First-principles data

## trigonal Co11Ga in P-3m1
r²SCAN results
volume: 10.9 Å³/atom

## cubic Ba2O6SbTl in Fm-3m
r²SCAN results
volume: 14.9 Å³/atom

## monoclinic Bi2GeO8Te in C2
r²SCAN results
volume: 13.0 Å³/atom

## TiTaAl6 in P4/mmm
r²SCAN results
volume: 15.7 Å³/atom